| crystal | case | method | anion switching displacement relative to the cations (mean) [angstrom] | anion effective charge Z_eff averaged over its displacement [e] |
|---|---|---|---|---|
| substoichiometric polar Pca2_1 HfO₂ with uncompensated oxygen vacancies occupying 4.69% of the O sublattice | stress-free, Hf32O61 cell, uniform polarization reversal with the polar and spacer layers swapping roles | r2SCAN+rVV10 | 0.579 | -2.04 |